CrCo(001) in Pmma, no. 51 (8.6 Å film) was studied in r2SCAN, where its computed band gap equals 0.00 eV.

The (110) surface of CaY5Ru4 in P4/mmm (9.6 Å film) was studied in r2SCAN, where its density of states within about 0.2 eV of the Fermi level equals 0.845 states/eV per atom.

Within PBEsol+DMFT, Mn-site Fe in LiMnPO4 in Cmcm, no. 63 (1 in 4) (remark: not the ground state) is found to have a largest lasting moment of a d shell in the paramagnet of 4.857 μB and a largest instantaneous moment of a d shell of 4.871 μB.

Within HSE06, Ba4Au3Zn in Pmm2, no. 25 is found to have a volume of 35.4 Å³/atom.

Within HSE12s, AcOBr(101) in P4/nmm, no. 129 (11.1 Å film) is found to have an electron affinity of 1.03 eV.

Within BEEF-vdW, Ge-site Si in stannite-type Cu2ZnGeTe4 (1 in 4) (remark: doubtful: it includes the strain energy of another functional's geometry) is found to have a substitution energy of 0.13 eV.

The (100) surface of ThIrSi3 in I4mm (8.5 Å film) was studied in r2SCAN+D3(BJ)-ATM+SOC, where its surface energy equals 1.57 J/m2.

Within LDA, Li substituting for Zn (next to 1 Ge and 4 Zn) in Sr2Zn5Ge3 in Cmm2 (1 in 15) (remark: doubtful: it includes the strain energy of another functional's geometry) is found to have a substitution energy of 0.27 eV.

As substituting for S (6-fold site) in CsUCuS3 in Cmcm (1 in 18) was studied in PBEsol, where its lattice constant a equals 3.912 Å, its lattice constant b equals 15.24 Å, its lattice constant c equals 10.12 Å, its mean distance from the doped site to its nearest neighbour equals 2.401 Å and its change in volume per atom equals 0.472 %.

Within LDA, neutral interstitial Te in Y8ZnTe4Se3 in R-3m, no. 166 (32-atom cell) is found to have a density of states within about 0.4 eV of the Fermi level of 0.495 states/eV per atom.

Within HSE06, Cd-site Bi in stannite Cu2CdSnS4 (1 in 4) (remark: doubtful: it includes the strain energy of another functional's geometry) is found to have a substitution energy of 2.89 eV.

Within r2SCAN, a neutral Co-on-Zr antisite (site 1 of 2) in HfZr3Co4 in Pmmm (32-atom cell) is found to have a mean outward shift of the defect site's first shell of neighbours of -0.005 Å and a largest shift of a host atom of 0.130 Å.